Computed values

| Formula | Space group | System | Theory | Remark | net magnetic moment μ [μB/atom] |
|---|---|---|---|---|---|
| CoFe<sub>2</sub>Ni<sub>3</sub> | Cmmm | (100) face, t<sub>film</sub> = 6.9 Å | r2SCAN+rVV10 | - | 1.68 |
| GdNi4As2 | P42/mnm | (100) surface, 10.8 Å film | HSE | - | 1.43 |
| AgAu<sub>2</sub>Cu<sub>2</sub>Ni<sub>4</sub> | Cm | - | GGA-PBEsol | - | 0.10 |
| Mg<sub>2</sub>O<sub>8</sub>V<sub>3</sub> | C2/m | - | GGA-PBEsol | - | 0.08 |
| Al<sub>4</sub>Co<sub>5</sub>Cr | P4/mmm | (110) face, t<sub>film</sub> = 6.0 Å | GGA-PBEsol | - | 0.10 |
| Au<sub>2</sub>Ti | I4/mmm | (101) face, t<sub>film</sub> = 15.8 Å | SOGGA | - | 0.13 |
| GaGeMn | I4/mmm | (001) face, t<sub>film</sub> = 11.5 Å | r²SCAN | - | 1.17 |
| Fe<sub>3</sub>MnNi | I4mm | (110) face, t<sub>film</sub> = 3.9 Å | HSE | - | 2.77 |
| Al<sub>5</sub>Co<sub>2</sub>NiRu<sub>2</sub> | Amm2 | - | HSE12s | - | 0.28 |
| CrRbSe<sub>2</sub> | P-3m1 | (11-20) face, t<sub>film</sub> = 5.7 Å | mBEEF | - | 0.75 |
| Ga<sub>2</sub>TiZr<sub>2</sub> | P4/mbm | (100) face, t<sub>film</sub> = 10.5 Å | HISS | - | 0.54 |
| FeCo4 | - | (0001) film, about 8 Å thick ({111} on the underlying cubic axes), with Mn for the outermost Co | WC | - | 2.32 |
| MnCu2Al Heusler alloy | Fm-3m | (110) surface, 6.2 Å film | GGA-PBEsol | - | 0.92 |
| Co<sub>3</sub>V | R-3m | (0001) face, t<sub>film</sub> = 19.9 Å | GGA-PBEsol | doubtful | 0.25 |
| CoIrScSn | F-43m | - | GGA-PBEsol | - | 0.26 |
| Al<sub>8</sub>FeOs<sub>2</sub>Ru | Pm | - | HISS | - | 0.23 |
| Ga<sub>6</sub>Mn<sub>5</sub> | Immm | - | BEEF-vdW | - | 1.22 |
| O<sub>4</sub>VW | Pmn2<sub>1</sub> | - | HSE12s | doubtful: the k-mesh, or the interpolation on it, may be too coarse | 0.35 |
| CoFeSb<sub>2</sub>Ti<sub>2</sub> | I-42d | - | GGA-PBEsol | - | 0.15 |
| As<sub>2</sub>F<sub>12</sub>Mn | P-1 | isolated sheet, 1L nanosheet | rVV10 | - | 0.33 |
| Co<sub>4</sub>Ga<sub>3</sub>Ta | I4/mmm | (100) face, t<sub>film</sub> = 8.2 Å | HSE | - | 0.57 |
| BaO<sub>6</sub>RuSrTi | F-43m | - | GGA-PBEsol | doubtful: two programs disagree under PBEsol | 0.20 |
| Al6 Au1 Dy2 Si4 (10-11) | R-3m | 3.6 Å film | GGA-PBEsol | not the ground state | 0.72 |
| AlCrHfRu | F-43m | - | r²SCAN | - | 0.75 |
| Al<sub>4</sub>Ir<sub>2</sub>RhTi | R-3m | (11-20) face, t<sub>film</sub> = 6.4 Å | HISS | not the ground state | 0.15 |
| CoRuSc<sub>6</sub> | I4/mmm | (100) face, t<sub>film</sub> = 8.9 Å | GGA-PBEsol | - | 0.09 |
| FePt<sub>5</sub> | P4/mmm | - | LDA | - | 0.55 |
| Cu<sub>4</sub>Ni<sub>4</sub>Pd | I4/mmm | (110) face, t<sub>film</sub> = 10.7 Å | GGA-PBEsol | - | 0.18 |
| Co<sub>8</sub>Pt<sub>3</sub> | C2/m | - | GGA-PBEsol | - | 1.35 |
| MnTa2F12 | P-1 | sheet, 1 layer | SOGGA | - | 0.33 |
| CaCr<sub>2</sub>O<sub>6</sub> | C2/m | - | LAK | - | 0.22 |
| B1 NpTe | - | (110) face, t<sub>film</sub> = 6.5 Å | PBEsol+SOC | doubtful | 2.05 |